DFT results

DFT-r2SCAN predicts that an O atom (bonded to 1 In, 1 Ga and 2 Zn at 1.93 to 2.11 Å) in a-InGaZnO4 cooled at a rate of 270 × 10¹² K/s (defect-free quenched configuration #1) (remark: such values missed their lab check; a learned potential made the glass) has a quadrupole coupling C_Q of ¹⁷O of -1.86 MHz and a field-gradient asymmetry η of 0.57.